First-principles data

When the reaction Hf* + 4 F* + 4 CH3OH(g) → Hf vacancy + Hf(OCH3)4(g) + 4 HF(g) at a top Hf atom (originally bonded to 6 F; already out on the surface, 6.3 Å from its lattice site) on fluorinated m-HfO2(-111) with 18.3 F/nm² (in a rebuilt form of the surface, 1.31 nm² cell) is calculated with RPBE//r²SCAN+rVV10 (remark: r2SCAN+rVV10 missed its lab check on which materials etch; the surface has many rebuilt forms, and lower ones may exist; the surface is metastable, as it has a lower form), the overall reaction energy per removed atom is 3.01 eV.
We ran DFT (r2SCAN) on Cd-site Os in sphalerite-type CdTe (net spin 0 μB at charge +2 and 1 μB at charge +1) (remark: from an extrapolated curve; such barriers missed their lab check, and real ones can be far lower) and found that its E_b,n (classical, CC diagram, q = +2 before capture) is 0.48 eV.